First-principles data

PET-OMat-S (machine-learned potential) gives Au$_{4}$Ag (R-3m, rhombohedral) a polycrystalline shear modulus in the Voigt-Reuss-Hill approximation of 10.68 GPa, a VRH Young's modulus of 31.15 GPa, an elastic constant C$_{11}$ of 141.6 GPa, an elastic constant C$_{12}$ of 118.6 GPa, an elastic constant C$_{13}$ of 111.6 GPa and an elastic constant C$_{33}$ of 147.3 GPa.

SevenNet-l3i5 (machine-learned potential) predicts that Ni$_{9}$Al$_{2}$Ge (P-3m1, trigonal) has a polycrystalline shear modulus in the Voigt-Reuss-Hill approximation of 76.03 GPa, a VRH Young's modulus of 202.1 GPa, an elastic constant C$_{11}$ of 321.0 GPa, an elastic constant C$_{12}$ of 147.8 GPa, an elastic constant C$_{13}$ of 124.8 GPa and an elastic constant C$_{33}$ of 334.1 GPa.

GGA-PBE predicts that zinc blende AlAs (F-43m, cubic) has a polycrystalline shear modulus in the Voigt-Reuss-Hill approximation of 40.69 GPa, a VRH Young's modulus of 101.5 GPa, an elastic constant C$_{11}$ of 104.5 GPa, an elastic constant C$_{12}$ of 47.94 GPa, an elastic constant C$_{44}$ of 51.91 GPa and a ν$_{VRH}$ of 0.247. Experimentally, AlAs (F-43m) has a shear modulus of 42.4 GPa, a Young's modulus of 116 GPa, a C11 of 119.3 GPa (zinc blende, 300 K), a C12 of 57.5 GPa (zincblende), a C44 of 57.2 GPa (zinc blende, 300 K) and a Poisson's ratio of 0.3 (zincblende).

GGA-PBEsol predicts that CdZn$_{2}$SeTe$_{2}$ (P3m1, trigonal) has a polycrystalline shear modulus in the Voigt-Reuss-Hill approximation of 20.18 GPa, a VRH Young's modulus of 53.33 GPa, an elastic constant C$_{11}$ of 78.41 GPa, an elastic constant C$_{12}$ of 34.08 GPa and an elastic constant C$_{13}$ of 32.51 GPa.

optB88-vdW predicts that TaWS$_{3}$Te (P3m1, trigonal) has a polycrystalline shear modulus in the Voigt-Reuss-Hill approximation of 31.38 GPa, a VRH Young's modulus of 79.19 GPa, an elastic constant C$_{11}$ of 188.8 GPa, an elastic constant C$_{12}$ of 50.55 GPa, an elastic constant C$_{13}$ of 12.77 GPa and an elastic constant C$_{33}$ of 59.68 GPa.

PET-OMAD-S (machine-learned potential) predicts that YNbSi$_{4}$ (Amm2, orthorhombic) has a polycrystalline shear modulus in the Voigt-Reuss-Hill approximation of 80.68 GPa and a VRH Young's modulus of 197.1 GPa.

rigid-ion Morse (force field) predicts that SnSiGeO$_{6}$ (P1, triclinic) has a polycrystalline shear modulus in the Voigt-Reuss-Hill approximation of 13.09 GPa, a VRH Young's modulus of 29.48 GPa, a highest zone-center phonon frequency of the computed cell of 1003 1/cm, a ν$_{VRH}$ of 0.126, a longitudinal sound speed in the polycrystalline material of 2.919 km/s and an aggregate shear-wave velocity V$_{S}$ of 1.910 km/s.

GFN1-xTB (tight binding) gives Ge$_{5}$Si$_{9}$ (R3m, rhombohedral) a polycrystalline shear modulus in the Voigt-Reuss-Hill approximation of 41.38 GPa, a VRH Young's modulus of 105.8 GPa, an elastic constant C$_{11}$ of 141.5 GPa and an elastic constant C$_{12}$ of 52.68 GPa.

MACE-MPA-0 (machine-learned potential) predicts that SrPd$_{3}$Pt$_{2}$ (Cmmm, orthorhombic) has a polycrystalline shear modulus in the Voigt-Reuss-Hill approximation of 49.70 GPa, a VRH Young's modulus of 130.5 GPa, a highest zone-center phonon frequency of the computed cell of 187.3 1/cm, a ΔE$_{mix}$ vs. P6/mmm SrPt$_{5}$ and P6/mmm SrPd$_{5}$ of -24.75 meV per atom, a ν$_{VRH}$ of 0.313 and a longitudinal sound speed in the polycrystalline material of 3.979 km/s.

PET-OMat-S (machine-learned potential) predicts that Li (Fm-3m, cubic) has a polycrystalline shear modulus in the Voigt-Reuss-Hill approximation of 6.27 GPa, a VRH Young's modulus of 16.55 GPa, an elastic constant C$_{11}$ of 18.45 GPa, an elastic constant C$_{12}$ of 13.77 GPa, an elastic constant C$_{44}$ of 11.81 GPa and a ν$_{VRH}$ of 0.320. Experimentally, Li (bcc, Im-3m) has a shear modulus of 4.23 GPa, a Young's modulus of 11.7 GPa and a Poisson's ratio of 0.362 (298 K, annealed).

SevenNet-l3i5 (machine-learned potential) predicts that YScInN$_{3}$ (Imm2, orthorhombic) has a polycrystalline shear modulus in the Voigt-Reuss-Hill approximation of 87.88 GPa, a VRH Young's modulus of 223.8 GPa, a ν$_{VRH}$ of 0.273, a longitudinal sound speed in the polycrystalline material of 6.792 km/s, an aggregate shear-wave velocity V$_{S}$ of 3.796 km/s and a Debye temperature Θ$_{D}$ from the average sound velocity of 532.4 K.

MACE-MPA-0 (machine-learned potential) predicts that ordered PbTe$_{0.75}$S$_{0.25}$ (Pm-3m, cubic) has a polycrystalline shear modulus in the Voigt-Reuss-Hill approximation of 19.94 GPa, a VRH Young's modulus of 51.03 GPa, a ν$_{VRH}$ of 0.280, a longitudinal sound speed in the polycrystalline material of 2.918 km/s, an aggregate shear-wave velocity V$_{S}$ of 1.614 km/s and a Debye temperature Θ$_{D}$ from the average sound velocity of 165.7 K.

rigid-ion Morse (force field) predicts that ordered Ba$_{3}$Si$_{0.5}$Ge$_{0.5}$O$_{5}$ (I-42m, tetragonal) has a polycrystalline shear modulus in the Voigt-Reuss-Hill approximation of 35.45 GPa, a VRH Young's modulus of 89.16 GPa, a highest zone-center phonon frequency of the computed cell of 892.5 1/cm, a ΔE$_{mix}$ vs. I4/mcm Ba$_{3}$GeO$_{5}$ and I4/mcm Ba$_{3}$SiO$_{5}$ of 2.151 meV per atom, a ν$_{VRH}$ of 0.258 and a longitudinal sound speed in the polycrystalline material of 4.335 km/s.

SevenNet-0 (machine-learned potential) gives MoGeSi (I4mm) a polycrystalline shear modulus in the Voigt-Reuss-Hill approximation of 54.04 GPa, a VRH Young's modulus of 148.1 GPa, an elastic constant C$_{11}$ of 240.9 GPa, an elastic constant C$_{12}$ of 151.1 GPa, an elastic constant C$_{13}$ of 149.3 GPa and an elastic constant C$_{33}$ of 358.1 GPa.

PET-OMAD-S+D3(BJ) (machine-learned potential) gives W2Mo2TeS3Se4 (Pm) a polycrystalline shear modulus in the Voigt-Reuss-Hill approximation of 41.20 GPa, a VRH Young's modulus of 103.2 GPa, a highest zone-center phonon frequency of the computed cell of 422.4 1/cm, a ΔE$_{mix}$ vs. Pm WMoS$_{2}$Se$_{2}$ and Pm WMoTe$_{2}$Se$_{2}$ of 4.900 meV per atom and a ν$_{VRH}$ of 0.252.

PET-OMat-S (machine-learned potential) predicts that InGaAlAs3 (Imm2) has a polycrystalline shear modulus in the Voigt-Reuss-Hill approximation of 32.61 GPa and a VRH Young's modulus of 82.28 GPa.

GGA-PBE predicts that ScCdInO$_{4}$ (R3m, rhombohedral) has a polycrystalline shear modulus in the Voigt-Reuss-Hill approximation of 36.22 GPa, a VRH Young's modulus of 99.59 GPa, an elastic constant C$_{11}$ of 194.3 GPa, an elastic constant C$_{12}$ of 124.3 GPa and an elastic constant C$_{13}$ of 84.75 GPa.

SevenNet-l3i5+D3(BJ) (machine-learned potential) predicts that InAlO$_{3}$ (R3c, rhombohedral) has a polycrystalline shear modulus in the Voigt-Reuss-Hill approximation of 97.26 GPa, a VRH Young's modulus of 245.8 GPa, an elastic constant C$_{11}$ of 363.1 GPa, an elastic constant C$_{12}$ of 151.5 GPa, an elastic constant C$_{13}$ of 86.81 GPa and an elastic constant C$_{33}$ of 240.1 GPa.

GGA-PBEsol predicts that Cd$_{6}$S$_{5}$Se (P3m1, trigonal) has a polycrystalline shear modulus in the Voigt-Reuss-Hill approximation of 16.74 GPa, a VRH Young's modulus of 45.95 GPa, an elastic constant C$_{11}$ of 83.52 GPa and an elastic constant C$_{12}$ of 51.14 GPa.

MACE-MPA-0 (machine-learned potential) predicts that Ni2AlAs (Pmc21) has a polycrystalline shear modulus in the Voigt-Reuss-Hill approximation of 44.36 GPa and a VRH Young's modulus of 118.4 GPa.

GGA-PBE predicts that ordered Hg$_{0.5}$Zn$_{0.5}$Se$_{0.5}$S$_{0.5}$ (P3m1, trigonal) has a polycrystalline shear modulus in the Voigt-Reuss-Hill approximation of 18.84 GPa, a VRH Young's modulus of 50.28 GPa, an elastic constant C$_{11}$ of 70.21 GPa, an elastic constant C$_{12}$ of 37.85 GPa, an elastic constant C$_{13}$ of 35.11 GPa and an elastic constant C$_{33}$ of 104.5 GPa.

PET-OMat-S (machine-learned potential) predicts that wurtzite SiC has a polycrystalline shear modulus in the Voigt-Reuss-Hill approximation of 186.7 GPa, a VRH Young's modulus of 431.5 GPa, a mixing energy relative to Si and C in the P63/mmc structure of -281.7 meV per atom, a ν$_{VRH}$ of 0.156, a longitudinal sound speed in the polycrystalline material of 12.02 km/s and an aggregate shear-wave velocity V$_{S}$ of 7.675 km/s. Experiment gives SiC (phase not stated) a shear modulus of 170 GPa (polycrystal, 298 K), a Young's modulus of 440 GPa (ceramic, highly dense), a Poisson's ratio of 0.14 (ceramic grade SiC-3), a longitudinal speed of sound of 12.18 km/s (ceramic, SiC-B grade, density 3.23 g/cm3) and a transverse speed of sound of 7.27 km/s.

SevenNet-l3i5 (machine-learned potential) gives Sc$_{2}$GeSiO$_{7}$ (Cm, monoclinic) a polycrystalline shear modulus in the Voigt-Reuss-Hill approximation of 59.59 GPa, a VRH Young's modulus of 157.5 GPa, a highest zone-center phonon frequency of the computed cell of 1038 1/cm, a ν$_{VRH}$ of 0.322, a longitudinal sound speed in the polycrystalline material of 7.819 km/s and an aggregate shear-wave velocity V$_{S}$ of 4.010 km/s.

GGA-PBEsol predicts that SnSiO4 (C2221) has a polycrystalline shear modulus in the Voigt-Reuss-Hill approximation of 15.48 GPa, a VRH Young's modulus of 31.20 GPa, a ν$_{VRH}$ of 0.007, a longitudinal sound speed in the polycrystalline material of 2.937 km/s and an aggregate shear-wave velocity V$_{S}$ of 2.069 km/s.

PET-OMat-S+D3(BJ) (machine-learned potential) predicts that Cd$_{5}$HgSe$_{3}$Te$_{3}$ (Cm, monoclinic) has a polycrystalline shear modulus in the Voigt-Reuss-Hill approximation of 11.53 GPa, a VRH Young's modulus of 31.73 GPa, a ν$_{VRH}$ of 0.375, a longitudinal sound speed in the polycrystalline material of 3.099 km/s, an aggregate shear-wave velocity V$_{S}$ of 1.384 km/s and a Debye temperature Θ$_{D}$ from the average sound velocity of 146.8 K.

PET-MAD-S 1.6 (machine-learned potential) gives TiTaSi2 (Immm) a polycrystalline shear modulus in the Voigt-Reuss-Hill approximation of 73.33 GPa and a VRH Young's modulus of 189.1 GPa.

SevenNet-l3i5 (machine-learned potential) predicts that Cs$_{2}$CdF$_{4}$ (I4/mmm, tetragonal) has a polycrystalline shear modulus in the Voigt-Reuss-Hill approximation of 13.65 GPa, a VRH Young's modulus of 35.68 GPa, an elastic constant C$_{11}$ of 56.64 GPa, an elastic constant C$_{12}$ of 16.26 GPa, an elastic constant C$_{13}$ of 19.55 GPa and an elastic constant C$_{33}$ of 52.99 GPa.

PET-OMat-S (machine-learned potential) gives HfNb$_{2}$VO$_{8}$ (Pmmm, orthorhombic) a polycrystalline shear modulus in the Voigt-Reuss-Hill approximation of 77.21 GPa, a VRH Young's modulus of 205.5 GPa, a highest zone-center phonon frequency of the computed cell of 795.3 1/cm, a ν$_{VRH}$ of 0.331, a longitudinal sound speed in the polycrystalline material of 7.022 km/s and an aggregate shear-wave velocity V$_{S}$ of 3.530 km/s.

GFN1-xTB (tight binding) gives ordered Sn$_{0.4}$Ge$_{0.6}$ (Cm, monoclinic) a polycrystalline shear modulus in the Voigt-Reuss-Hill approximation of 22.91 GPa, a VRH Young's modulus of 61.41 GPa, a ν$_{VRH}$ of 0.340 and a H$_{V}$ (empirical estimate) of 3.459 GPa.

MACE-MPA-0 (machine-learned potential) predicts that GaAl$_{6}$N$_{7}$ (R3m, rhombohedral) has a polycrystalline shear modulus in the Voigt-Reuss-Hill approximation of 113.1 GPa, a VRH Young's modulus of 284.8 GPa, an elastic constant C$_{11}$ of 379.2 GPa, an elastic constant C$_{12}$ of 120.7 GPa, an elastic constant C$_{13}$ of 88.82 GPa and an elastic constant C$_{33}$ of 416.3 GPa.

PET-MAD-S 1.6 (machine-learned potential) gives ZrRuV (P-62m) a polycrystalline shear modulus in the Voigt-Reuss-Hill approximation of 29.65 GPa, a VRH Young's modulus of 83.31 GPa, an elastic constant C$_{11}$ of 217.2 GPa, an elastic constant C$_{12}$ of 145.0 GPa, an elastic constant C$_{13}$ of 129.9 GPa and an elastic constant C$_{33}$ of 140.2 GPa.

PET-MAD-S 1.6 (machine-learned potential) gives ordered Hf$_{0.5}$Zr$_{0.25}$Ti$_{0.25}$CuSi$_{2}$ (I4mm, tetragonal) a polycrystalline shear modulus in the Voigt-Reuss-Hill approximation of 87.85 GPa, a VRH Young's modulus of 214.4 GPa, a highest zone-center phonon frequency of the computed cell of 395.8 1/cm and a ΔE$_{mix}$ vs. P4mm HfZrCu$_{2}$Si$_{4}$ and P4mm HfTiCu$_{2}$Si$_{4}$ of 10.67 meV per atom.